DFT results

formula  case  theory  remark  slab energy in excess of the bulk crystal divided by the total area of both surfaces [J/m2]  E_rel (reference: bulk monoclinic P21/c) [meV per cation]  vacuum level on the side the polarization points toward minus that on the opposite side [eV]
Pca2_1 ZrO2 (001) slab in vacuum (6 cation layers)  polar axis c, with 1 × (O²⁻ added on the positive face and O²⁻ taken off on the negative face) per 27 Å² cell, faces named by its polarization as cut  r2SCAN on r2SCAN+rVV10 geometries  not checked against measurements; the film left that phase as it relaxed, and what it became depends on the search  1.426  446.0  0.00